MgPd2Zn3 in C2/c was studied in r²SCAN, where its states at the Fermi level per eV per atom of its element (Pd 4d) equals 0.14 and its states at the Fermi level per eV per atom of its element (Zn 3d) equals 0.006. Co23B6 in Fm-3m was studied in r²SCAN, where its states at the Fermi level per eV per atom of its element (Co 3d) equals 0.85 and its states at the Fermi level per eV per atom of its element (B 2p) equals 0.21. Within r²SCAN, Ru2Y2Ge2C in C2/m is found to have a states at the Fermi level per eV per atom of its element (Y 4d) of 0.64, a states at the Fermi level per eV per atom of its element (Ru 4d) of 0.64, a states at the Fermi level per eV per atom of its element (Ge 4s) of 0.028, a states at the Fermi level per eV per atom of its element (Ge 4p) of 0.25 and a states at the Fermi level per eV per atom of its element (C 2p) of 0.17. CoMnP in Pnma was studied in r²SCAN, where its states at the Fermi level per eV per atom of its element (Mn 3d) equals 0.35, its states at the Fermi level per eV per atom of its element (Co 3d) equals 0.39 and its states at the Fermi level per eV per atom of its element (P 3p) equals 0.072. Within r2SCAN+rVV10, Bi3La6SbSe2 in C2/m is found to have a states at the Fermi level per eV per atom of its element (La 5d) of 0.55, a states at the Fermi level per eV per atom of its element (La 4f) of 0.10, a states at the Fermi level per eV per atom of its element (Bi 6s) of 0.002, a states at the Fermi level per eV per atom of its element (Bi 6p) of 0.095, a states at the Fermi level per eV per atom of its element (Sb 5s) of 0.003 and a states at the Fermi level per eV per atom of its element (Sb 5p) of 0.087. Within r²SCAN, InPt6Ni5 in P2/m is found to have a states at the Fermi level per eV per atom of its element (Ni 3d) of 1.14, a states at the Fermi level per eV per atom of its element (Pt 5d) of 0.48, a states at the Fermi level per eV per atom of its element (In 5s) of 0.082 and a states at the Fermi level per eV per atom of its element (In 5p) of 0.19. Nb3ScMg4N8 in R-3m was studied in r²SCAN, where its states at the Fermi level per eV per atom of its element (Sc 3d) equals 0.099, its states at the Fermi level per eV per atom of its element (Nb 4d) equals 0.76 and its states at the Fermi level per eV per atom of its element (N 2p) equals 0.13. AcReH9 in P63/mmc was studied in r²SCAN, where its states at the Fermi level per eV per atom of its element (Ac 6d) equals 0.48, its states at the Fermi level per eV per atom of its element (Ac 5f) equals 0.12, its states at the Fermi level per eV per atom of its element (Re 5d) equals 0.63 and its states at the Fermi level per eV per atom of its element (H 1s) equals 0.021. Within r²SCAN, PtMo3N in Pm-3m is found to have a states at the Fermi level per eV per atom of its element (Mo 4d) of 0.96, a states at the Fermi level per eV per atom of its element (Pt 5d) of 0.37 and a states at the Fermi level per eV per atom of its element (N 2p) of 0.13. Within r²SCAN, WRh3 in P63/mmc is found to have a states at the Fermi level per eV per atom of its element (W 5d) of 0.40 and a states at the Fermi level per eV per atom of its element (Rh 4d) of 0.84. Ce2CmN3 in Immm was studied in r²SCAN, where its states at the Fermi level per eV per atom of its element (Ce 5d) equals 0.18, its states at the Fermi level per eV per atom of its element (Ce 4f) equals 1.48, its states at the Fermi level per eV per atom of its element (Cm 6d) equals 0.20, its states at the Fermi level per eV per atom of its element (Cm 5f) equals 0.067 and its states at the Fermi level per eV per atom of its element (N 2p) equals 0.030. Within r²SCAN, CrMoW2 in P4/mmm is found to have a states at the Fermi level per eV per atom of its element (W 5d) of 0.27, a states at the Fermi level per eV per atom of its element (Mo 4d) of 0.51 and a states at the Fermi level per eV per atom of its element (Cr 3d) of 0.72.